TaWS2Se2 (P3m1) (-0.75% biaxial strain in the (0001) plane) was studied in r²SCAN (remark: doubtful: the average over energy may be far from the value at the Fermi level itself, and can even change the other way), where its density of states within about 0.2 eV of the Fermi level equals 0.414 states/eV per atom.

Within revPBE, HfAuGa (P-6m2) (+1.5% biaxial strain in the (0001) plane) is found to have a density of states within about 0.2 eV of the Fermi level of 0.478 states/eV per atom.

Within GGA-PBE, TaIr3 (Pm-3m) (on the lattice of FeIr3) is found to have a density of states within about 0.2 eV of the Fermi level of 0.326 states/eV per atom, a mean Fermi velocity of 6.613 10⁵ m/s, a shear modulus (Hill average) of 267.3 GPa, a Young's modulus (Hill average) of 671.6 GPa, an elastic constant C11 of 716.6 GPa and an elastic constant C12 of 330.3 GPa.

VReIrPt (Pmm2) was studied in GGA-PBE, where its density of states within about 0.2 eV of the Fermi level equals 0.573 states/eV per atom and its mean Fermi velocity equals 4.254 10⁵ m/s.

Within GGA-PBEsol, Zr2InC MAX phase (+3% biaxial strain in the (0001) plane, other dimensions held) is found to have a density of states within about 0.2 eV of the Fermi level of 0.294 states/eV per atom, an energy relative to the unstrained cell of 29.61 meV/atom and a mean in-plane stress, positive in tension of 8.874 GPa.

NbAlN2 (P-3m1) (-1.2% biaxial strain in the (0001) plane) was studied in GGA-PBE, where its density of states within about 0.2 eV of the Fermi level equals 0.246 states/eV per atom, its energy relative to the unstrained cell equals 5.581 meV/atom and its mean in-plane stress, positive in tension equals -7.849 GPa.

Within WC, Fe2Co2Pd3Ni (P2/m) (-0.8% biaxial strain in the (001) plane) is found to have a density of states within about 0.2 eV of the Fermi level of 0.896 states/eV per atom, a spin polarisation near the Fermi level of -68.58 % and a largest spin moment on one atom of 2.948 μB.

Within GGA-PBEsol, Be3Sn (P-6m2) is found to have a density of states within about 0.2 eV of the Fermi level of 0.455 states/eV per atom and a mean Fermi velocity of 7.391 10⁵ m/s.

GeSiCSn (R3m) (+2% uniaxial strain along [0001]) was studied in GGA-PBEsol, where its density of states within about 0.2 eV of the Fermi level equals 0.067 states/eV per atom, its energy relative to the unstrained cell equals 4.615 meV/atom and its uniaxial stress, positive in tension equals 4.006 GPa.

Within optB88-vdW, Zr2TiTaSi4 (Pmm2) is found to have a density of states within about 0.2 eV of the Fermi level of 0.460 states/eV per atom.

TiMoAl6 (P4/mmm) (-1.2% biaxial strain in the (001) plane) was studied in GGA-PBEsol, where its density of states within about 0.2 eV of the Fermi level equals 0.336 states/eV per atom, its energy relative to the unstrained cell equals 4.608 meV/atom and its mean in-plane stress, positive in tension equals -3.961 GPa.

MgAg2In (Fm-3m) was studied in GGA-PBEsol, where its density of states within about 0.2 eV of the Fermi level equals 0.217 states/eV per atom and its mean Fermi velocity equals 13.69 10⁵ m/s.

C15 ZrMo2 (Fd-3m) (+1.6% biaxial strain in the (001) plane, other dimensions held) was studied in vdW-DF-cx, where its density of states within about 0.2 eV of the Fermi level equals 0.567 states/eV per atom, its energy relative to the unstrained cell equals 12.11 meV/atom and its mean in-plane stress, positive in tension equals 6.602 GPa.

Sr2MoO4 (I4/mmm) (on the lattice of Sr2VO4) was studied in revPBE, where its density of states within about 0.2 eV of the Fermi level equals 0.305 states/eV per atom.

Within LDA, CoNi3Ge2Si2 (P4mm) (-0.8% uniaxial strain along [001]) is found to have a density of states within about 0.2 eV of the Fermi level of 0.232 states/eV per atom.

Within GGA-PBE, NiAgSe2S2 (P2/m) is found to have a density of states within about 0.2 eV of the Fermi level of 0.530 states/eV per atom.

ordered PtNiGe0.5Si1.5 (Pm) was studied in GGA-PBE, where its density of states within about 0.2 eV of the Fermi level equals 0.278 states/eV per atom.

AuSn2Sb2 (Aea2) (+2% biaxial strain in the (001) plane, other dimensions held) was studied in GGA-PBE (remark: doubtful), where its density of states within about 0.2 eV of the Fermi level equals 0.475 states/eV per atom.

GePbCSn (P3m1) (+3% biaxial strain in the (0001) plane) was studied in GGA-PBEsol, where its density of states within about 0.2 eV of the Fermi level equals 0.233 states/eV per atom, its energy relative to the unstrained cell equals 15.61 meV/atom and its mean in-plane stress, positive in tension equals 3.588 GPa.

Within LDA, HfMo2Se6 (P-3m1) is found to have a density of states within about 0.2 eV of the Fermi level of 0.383 states/eV per atom.

Within LDA, TiSnZrSe6 (Cm) is found to have a density of states within about 0.2 eV of the Fermi level of 0.246 states/eV per atom.

Within revTPSS, PtCu3 (Pm-3m) is found to have a density of states within about 0.2 eV of the Fermi level of 0.456 states/eV per atom.

Within LDA+SOC, TaMoSe4 (P-6m2) (-2.25% biaxial strain in the (0001) plane, other dimensions held) is found to have a density of states within about 0.2 eV of the Fermi level of 0.423 states/eV per atom.

OsSi (Pm-3m) was studied in LDA (remark: doubtful), where its density of states within about 0.2 eV of the Fermi level equals 0.143 states/eV per atom.

Within r²SCAN, ZnSnS2 (P4mm) (remark: doubtful) is found to have a density of states within about 0.2 eV of the Fermi level of 0.107 states/eV per atom.

AuNiSn2 (P-6m2) (-2.4% biaxial strain in the (0001) plane) was studied in LDA, where its density of states within about 0.2 eV of the Fermi level equals 0.396 states/eV per atom.

AgCuAl6 (P4/mmm) was studied in PBE+D3(BJ), where its density of states within about 0.2 eV of the Fermi level equals 0.357 states/eV per atom.

Within LDA, L12 Pt3Ni (remark: not the ground state) is found to have a density of states within about 0.2 eV of the Fermi level of 1.631 states/eV per atom, a spin polarisation near the Fermi level of -34.63 % and a largest spin moment on one atom of 0.515 μB.

BiFeO3 (R3c) was studied in revPBE (remark: not the ground state), where its density of states within about 0.2 eV of the Fermi level equals 0.577 states/eV per atom, its spin polarisation near the Fermi level equals -48.60 % and its largest spin moment on one atom equals 3.043 μB. When it is measured, the ordered moment is 3.8 μB (for Fe, approximate).

TaWSi4 (Cmmm) (-2.25% uniaxial strain along [001], other dimensions held) was studied in GGA-PBEsol, where its density of states within about 0.2 eV of the Fermi level equals 0.239 states/eV per atom, its energy relative to the unstrained cell equals 10.66 meV/atom and its uniaxial stress, positive in tension equals -11.10 GPa.

GeTiCSn (Pmm2) (+1% biaxial strain in the (001) plane) was studied in GGA-PBE, where its density of states within about 0.2 eV of the Fermi level equals 0.675 states/eV per atom, its energy relative to the unstrained cell equals 1.087 meV/atom and its mean in-plane stress, positive in tension equals 0.848 GPa.

TaMn2B6 (P6/mmm) (on the lattice of TaMo2B6) was studied in GGA-PBEsol, where its density of states within about 0.2 eV of the Fermi level equals 0.437 states/eV per atom, its spin polarisation near the Fermi level equals 5.55 % and its largest spin moment on one atom equals 2.355 μB.